Simulation summary

## LiCr2O4 [Pmc21]
r²SCAN+U fit to orders, Monte Carlo results
Curie temperature from exchange parameters fitted to energies of magnetic configurations: 332 K

## MnCsCl4 [R-3, rhombohedral], transition: Curie
r²SCAN+U fit to orders, Monte Carlo results
Curie temperature from exchange parameters fitted to energies of magnetic configurations: 188 K

## Cr2Lu2O7 [I4_1/a, tetragonal], transition: Curie
r²SCAN+U fit to orders, Monte Carlo results
Curie temperature from exchange parameters fitted to energies of magnetic configurations: 191 K

## MoCrI6 [R3, rhombohedral]
r²SCAN+rVV10 fit to orders, Monte Carlo results
Curie temperature from exchange parameters fitted to energies of magnetic configurations: 82 K